According to r2SCAN meta-GGA, the (1 1 0) surface plane of tetragonal MnCu₂ intermetallic (space group P4/nmm) has a work function φ of 4.62 eV.
According to r2SCAN meta-GGA, the (105) surface of PbZr2O2 (space group I4/mmm) has a work function φ of 4.11 eV.
At the r2SCAN meta-GGA level, the (1 1 2) surface plane of orthorhombic iron palladium phosphide FePdP (space group Pnma) shows a work function φ of 4.66 eV.
According to r2SCAN meta-GGA, the (1 0 3) surface plane of tetragonal Ta₃W intermetallic (space group P4/nmm) has a work function φ of 4.51 eV.
At the r2SCAN meta-GGA level, the (2 1 3) surface plane of tetragonal manganese gallium germanide Mn₂GaGe (space group I4/mmm) shows a work function φ of 4.36 eV.
At the r2SCAN meta-GGA level, the (1 1 0) surface plane of Heusler ScPt₂Sn shows a work function φ of 4.15 eV.
At the r2SCAN meta-GGA level, the (101̄0) surface plane of hexagonal ScCrCAs (space group P6₃mc) shows a work function φ of 4.62 eV.
According to r2SCAN meta-GGA, the (111) surface of V3Sn (space group Pm-3n) has a work function φ of 4.08 eV.